Simulation summary

When Ca$_2$Al in Pnma is calculated with r2SCAN meta-GGA, the intraband plasma frequency is 1.92 eV, the r.m.s. Fermi speed is 2.48 ×10⁵ m/s, the figure of merit ρ$_{0λ}$ is 37.3 ×10⁻¹⁶ Ω m², the lowest free-carrier plasma energy is 1.53 eV, the max. plasma freq. is 2.11 eV and the resistivity scaling figure of merit ρλ for the best axis is 28.5 ×10⁻¹⁶ Ω m².

We ran r2SCAN meta-GGA on LaPdPt2Al2 in P-3m1 and found that its intraband plasma frequency is 5.00 eV, its r.m.s. Fermi speed is 6.20 ×10⁵ m/s, its figure of merit ρ$_{0λ}$ is 13.7 ×10⁻¹⁶ Ω m², its lowest free-carrier plasma energy is 3.57 eV, its max. plasma freq. is 5.58 eV and its resistivity scaling figure of merit ρλ for the best axis is 11.5 ×10⁻¹⁶ Ω m².

When Zr$_3$RhPtAuZn$_3$ in P$\bar{6}$ is calculated with r2SCAN meta-GGA, the intraband plasma frequency is 3.22 eV, the r.m.s. Fermi speed is 3.82 ×10⁵ m/s, the figure of merit ρ$_{0λ}$ is 19.4 ×10⁻¹⁶ Ω m², the lowest free-carrier plasma energy is 2.43 eV, the max. plasma freq. is 4.39 eV and the resistivity scaling figure of merit ρλ for the best axis is 11.1 ×10⁻¹⁶ Ω m².

We ran r2SCAN meta-GGA on NiRuPt2 in Pmmm and found that its intraband plasma frequency is 3.53 eV, its r.m.s. Fermi speed is 2.47 ×10⁵ m/s, its figure of merit ρ$_{0λ}$ is 11.3 ×10⁻¹⁶ Ω m², its lowest free-carrier plasma energy is 2.82 eV, its max. plasma freq. is 4.11 eV and its resistivity scaling figure of merit ρλ for the best axis is 9.41 ×10⁻¹⁶ Ω m².

We ran r2SCAN meta-GGA on Ca$_2$Pd$_3$GaSi$_4$ in P$\bar{4}$m2 and found that its intraband plasma frequency is 5.15 eV, its r.m.s. Fermi speed is 7.25 ×10⁵ m/s, its figure of merit ρ$_{0λ}$ is 13.9 ×10⁻¹⁶ Ω m², its lowest free-carrier plasma energy is 3.92 eV, its max. plasma freq. is 5.67 eV and its resistivity scaling figure of merit ρλ for the best axis is 11.8 ×10⁻¹⁶ Ω m².

We ran r2SCAN meta-GGA on Fe$_2$TiGe in P4/mmm and found that its intraband plasma frequency is 4.38 eV, its r.m.s. Fermi speed is 4.60 ×10⁵ m/s, its figure of merit ρ$_{0λ}$ is 12.9 ×10⁻¹⁶ Ω m², its lowest free-carrier plasma energy is 4.00 eV, its max. plasma freq. is 5.07 eV and its resistivity scaling figure of merit ρλ for the best axis is 10.2 ×10⁻¹⁶ Ω m².

We ran r2SCAN meta-GGA on CaYAuIn in P4mm and found that its intraband plasma frequency is 4.49 eV, its r.m.s. Fermi speed is 6.17 ×10⁵ m/s, its figure of merit ρ$_{0λ}$ is 16.2 ×10⁻¹⁶ Ω m², its lowest free-carrier plasma energy is 3.89 eV, its max. plasma freq. is 4.76 eV and its resistivity scaling figure of merit ρλ for the best axis is 14.1 ×10⁻¹⁶ Ω m².

When Zr4RuIr3 in I4/mmm is calculated with r2SCAN meta-GGA, the intraband plasma frequency is 4.21 eV, the r.m.s. Fermi speed is 4.56 ×10⁵ m/s, the figure of merit ρ$_{0λ}$ is 13.5 ×10⁻¹⁶ Ω m², the lowest free-carrier plasma energy is 4.15 eV, the max. plasma freq. is 4.32 eV and the resistivity scaling figure of merit ρλ for the best axis is 12.4 ×10⁻¹⁶ Ω m².